{"compound": "SrHOI", "space_group": "P63mc", "method": "MACE-MPA-0 (machine-learned potential)", "K0 [GPa]": 33}
{"compound": "rhombohedral Ga₃AlMg₂O₈", "space_group": "R3̄m", "method": "DFT-PBEsol", "E_form [eV atom⁻¹]": -2.4}